DFT results

one-shot HSE06 on r²SCAN+rVV10 orbitals and geometries gives a free-standing (010) slab of antipolar orthorhombic (Pbca) ZrO2 with 6 cation layers (indexed on a 10.1 × 5.3 × 5.1 Å cell, at +1.5% biaxial strain, bare) (remark: not checked against measurements; it may have no barrier to the lower form; only metastable) a surface energy (mean of both faces, relative to the equally strained crystal) of 1.4 J/m² and an energy relative to the bulk monoclinic (P21/c) phase without strain of 461.5 meV per cation. LDA on r²SCAN+rVV10 geometries gives a free-standing (100) film of 6 cation layers cut from rutile (P42/mnm) SnO2 (2×1 cell, with 1 × (3 O replaced by 2 N) on each face per 30 Å² cell) (remark: not checked against measurements) a surface energy (mean of both faces, relative to the crystal and free NH3 and H2O at 0 K) of 3.6 J/m², an energy relative to the bulk rutile (P42/mnm) phase and free NH3 and H2O at 0 K of 1128.3 meV per cation, an energy change from the bare film (per 3 O replaced by 2 N, taking up NH3 and giving off H2O, negative if favorable) of 3.854 eV and a magnitude of the difference between its faces' vacuum levels of 0.00 eV.